Crystal	Space group	Theory	Result
CrMnGaN	P-3m1	r2SCAN + spin-orbit coupling	orbital magnetic moment of chromium with spins along [0.30 0.61 1] -0.018 μ_B; orbital magnetic moment of manganese with spins along [0.30 0.61 1] 0.003 μ_B; orbital magnetic moment of chromium with spins along the a axis -0.017 μ_B; orbital magnetic moment of manganese with spins along the a axis 0.003 μ_B
CsK2MnCl5	I4/mcm	r2SCAN + spin-orbit coupling	Mn orbital moment for magnetization along the c axis 0.004 μ_B; orbital magnetic moment of manganese with spins along the a axis 0.005 μ_B
Sc2Fe2B2C	C2/m	r2SCAN + spin-orbit coupling	orbital magnetic moment of iron with spins along the b axis 0.009 μ_B; orbital magnetic moment of iron with spins along [1 0 −0.40] 0.007 μ_B
Hf2CoNi6	C2/m	r2SCAN + spin-orbit coupling	orbital magnetic moment of hafnium with spins along [0.35 0 1] -0.002 μ_B; orbital magnetic moment of cobalt with spins along [0.35 0 1] 0.080 μ_B; orbital magnetic moment of hafnium with spins along the b axis -0.014 μ_B
Zr2FeNiIr2Al2	P-4m2	r2SCAN + spin-orbit coupling	Fe orbital moment for magnetization along the c axis 0.043 μ_B; orbital magnetic moment of iron with spins along the a axis 0.044 μ_B
Ra3IrO6	C2/m	r2SCAN + spin-orbit coupling	orbital magnetic moment of iridium with spins along the b axis -0.024 μ_B; m_orb(Ir) for M ∥ [101] -0.022 μ_B
TlCuMnSe2	I-4m2	r2SCAN + spin-orbit coupling	m_orb(Mn) for M ∥ [1 −1 0] 0.020 μ_B; m_orb(Mn) for M ∥ [110] 0.020 μ_B
LaCo4Cu	P-6m2	r2SCAN + spin-orbit coupling	La orbital moment for magnetization along the c axis -0.016 μ_B; orbital magnetic moment of lanthanum with spins along the a axis -0.023 μ_B
TiMnRh4Zn2	P4/mmm	r2SCAN + spin-orbit coupling	orbital magnetic moment of manganese with spins along the b axis 0.026 μ_B; orbital magnetic moment of manganese with spins along the a axis 0.027 μ_B
MnCo2NiGa4	R-3m	r2SCAN + spin-orbit coupling	Mn orbital moment for magnetization along the c axis 0.019 μ_B; orbital magnetic moment of manganese with spins along the a axis 0.021 μ_B
Cr4ZnGeC2	P-6m2	r2SCAN + spin-orbit coupling	Ge orbital moment for magnetization along the c axis 0.004 μ_B; orbital magnetic moment of germanium with spins along the a axis 0.000 μ_B
Mo3CrB4	Amm2	r2SCAN + spin-orbit coupling	orbital magnetic moment of chromium with spins along the a axis 0.006 μ_B; Cr orbital moment for magnetization along the c axis 0.005 μ_B
FeRh6Ga	C2/m	r2SCAN + spin-orbit coupling	orbital magnetic moment of iron with spins along the b axis 0.056 μ_B; orbital magnetic moment of iron with spins along [−0.13 0 1] 0.060 μ_B
V4WFe5	P4/mmm	r2SCAN + spin-orbit coupling	W orbital moment for magnetization along the c axis 0.070 μ_B; orbital magnetic moment of tungsten with spins along the a axis 0.076 μ_B
FeZn4	I4/m	r2SCAN + spin-orbit coupling	Fe orbital moment for magnetization along the c axis 0.053 μ_B; orbital magnetic moment of iron with spins along the a axis 0.058 μ_B
TiNi2Rh	P4/mmm	r2SCAN + spin-orbit coupling	Ni orbital moment for magnetization along the c axis 0.027 μ_B; Rh orbital moment for magnetization along the c axis 0.013 μ_B; orbital magnetic moment of rhodium with spins along the a axis 0.013 μ_B
Sr2YGaCr2O7	Ima2	r2SCAN + spin-orbit coupling	Cr orbital moment for magnetization along the c axis -0.013 μ_B
SrFeRuAs2	I-4m2	r2SCAN + spin-orbit coupling	m_orb(Fe) for M ∥ [1 −1 0] 0.071 μ_B; m_orb(Fe) for M ∥ [110] 0.072 μ_B
Fe3Si	P4/mmm	r2SCAN + spin-orbit coupling	Si orbital moment for magnetization along the c axis -0.002 μ_B; orbital magnetic moment of silicon with spins along the a axis -0.003 μ_B
Fe2Pd9In	P4/mmm	r2SCAN + spin-orbit coupling	Fe orbital moment for magnetization along the c axis 0.062 μ_B; orbital magnetic moment of iron with spins along the a axis 0.062 μ_B
LaMnSi2	Pnma	r2SCAN + spin-orbit coupling	La orbital moment for magnetization along the c axis -0.006 μ_B; Mn orbital moment for magnetization along the c axis 0.019 μ_B; orbital magnetic moment of lanthanum with spins along the b axis -0.004 μ_B; orbital magnetic moment of manganese with spins along the b axis 0.017 μ_B
CoIr2Zn	R3m	r2SCAN + spin-orbit coupling	orbital magnetic moment of cobalt with spins along the a axis 0.056 μ_B
Fe2IrPt	Cmmm	r2SCAN + spin-orbit coupling	orbital magnetic moment of iron with spins along the a axis 0.074 μ_B; Fe orbital moment for magnetization along the c axis 0.074 μ_B
BiFeO3	R3m	r2SCAN + spin-orbit coupling	Fe orbital moment for magnetization along the c axis 0.019 μ_B; orbital magnetic moment of iron with spins along the a axis 0.016 μ_B